Within r2SCAN, the 17 O atoms (those within 4 Å of the defect) at an O vacancy holding two H (charge 0; as two H on metals; the missing O was bonded to 4 Zn; nearest metals Zn at 1.6 Å, Zn at 2.1 Å, Zn at 2.1 Å, Zn at 2.7 Å and Zn at 3.5 Å) in amorphous Ga-Zn-O with Ga:Zn = 1:5 (remark: not checked against measurements; a learned potential made the glass; includes a lasting rearrangement of the glass) is found to have an average O 1s XPS binding-energy shift (initial-state approximation, referenced to the same atoms without the defect) of 0.03 eV. Within r2SCAN, the 12 non-hydroxyl O atoms (those within 4 Å of the defect) at interstitial H (charge +1; as a hydroxyl; nearest metals In at 2.6 Å, In at 2.6 Å, In at 2.6 Å, In at 2.7 Å and In at 2.8 Å) in amorphous In2O3 (remark: not checked against measurements; a learned potential made the glass; without the cell's charged background, about 0.2 eV higher per unit of positive charge) is found to have an average O 1s XPS binding-energy shift (initial-state approximation, referenced to the same atoms without the defect) of 0.13 eV. The 17 O atoms (those within 4 Å of the defect) at an O vacancy with one H 2.7 Å away (charge -1; as H on metal; the missing O was bonded to 1 In and 2 Ga; the metals nearest to the vacant site are Ga at 0.8 Å, In at 2.3 Å, Ga at 2.8 Å, Ga at 3.2 Å and Ga at 3.5 Å) in amorphous In-Ga-O with In:Ga = 1:2 was studied in r2SCAN (remark: not checked against measurements; a learned potential made the glass; metals trap two of the electrons, and in HSE06 such forms are almost never as stable as charge +1; without the cell's charged background, about 0.2 eV higher per unit of positive charge), where its average O 1s XPS binding-energy shift (initial-state approximation, referenced to the same atoms without the defect) equals -0.06 eV. Within r2SCAN, the 11 O atoms (those within 4 Å of the defect) at an O vacancy (charge 0; the missing O was bonded to 2 In and 1 Ga; nearest metals In at 1.3 Å, In at 1.9 Å, Ga at 2.6 Å, Zn at 3.1 Å and In at 3.9 Å) in amorphous In-Ga-Zn oxide (In:Ga:Zn = 4:1:1) (remark: not checked against measurements; a learned potential made the glass) is found to have an average O 1s XPS binding-energy shift (initial-state approximation, referenced to the same atoms without the defect) of 0.04 eV.